With LAK ΔSCF on r2SCAN geometries, we obtain for a Zn atom (neighbours O at 1.88, 1.89 and 1.94 Å; nearest metal Zn at 2.80 Å; 2.35 Å from the defect) at an O vacancy (charge +2; the missing O was bonded to 1 Ga and 3 Zn; nearest metals Zn at 1.8 Å, Zn at 2.1 Å, Zn at 2.3 Å, Ga at 2.5 Å and Zn at 3.2 Å) in amorphous Ga-Zn-O with Ga:Zn = 1:5 (remark: not checked against measurements; a learned potential made the glass; without the cell's charged background, about 0.2 eV higher per unit of positive charge) a Zn 2p BE shift vs. mean Zn BE of the defect-free film of 0.92 eV.

Calculations on an ordered monolayer of the thiol C6H6S (R-SH → RS* + H*, R = phenyl, H* on a surface anion) on uncovered (110) surface of GeO$_2$ with the rutile structure (coverage 4.2 molecules nm⁻², 3 per surface cell) with r2SCAN+rVV10 on rev-vdW-DF2 geometries (remark: not checked against measurements; sensitive to the slab's thickness; not every molecule is bonded to the surface; protons moved, so the layer isn't quite the equation's product) yield a reaction energy per molecule relative to the uncoated surface and gas-phase molecules (negative = favorable) of -1.47 eV.

With r2SCAN molecular dynamics, we obtain for one impact of a neutral 15 eV Ar atom on amorphous SiO2 with 4.1 Si-CH3 per nm² (incident along the normal, aimed at a point 0.1 Å from the middle of the widest gap between the top atoms, on a line that passes 1.83 Å from O 1.7 Å below the top and 1.53 Å from O 2.5 Å below the top, slab at 0 K, depths below the host's highest atom, negative above it) (remark: the total energy wasn't well conserved; one trajectory, not a mean; a learned potential made the glass) a ΔPE at 52.3 fs of 6.08 eV, a ΔPE at 56.8 fs of 7.21 eV, a ΔPE at 107.8 fs of 5.64 eV, a ΔPE at 175.3 fs of 5.59 eV, a ΔPE at 296.8 fs of 4.86 eV and a ΔPE at 392.8 fs of 3.63 eV.

Calculations on a freestanding 1.34 nm (001) film of AlCu$_3$ (Pmmn, #59) (a shorter than b, 12 atomic layers, Al/Cu-terminated on both faces, cut 0.77 Å above the next Cu layer, 300 K, current along [100]) with r²SCAN (remark: not checked against measurements) yield a width-normalized ballistic conductance of 15.0 G₀/nm, a conductance per unit cross-section in the ballistic limit of 0.867 ×10¹⁵ S/m², a ballistic conductance per area normalized to the bulk value of 0.825 and an electrical conductivity normalized to the bulk value for the same constant relaxation time of 0.797.